DFT results

r2SCAN on HSE06 geometries predicts that N on B's site next to interstitial H in h-BN (P63/mmc) (at the measured lattice, charge 0, spin 1/2, about Cs symmetry, nucleus: B with 3 N at 1.43 to 1.44 Å, 2.44 Å from the atom with the most spin, mean of 2 alike) has a ¹¹B quadrupolar coupling constant C_Q of 3.66 MHz and an integrated spin magnetization in the atom's Voronoi volume of 0.019 electrons.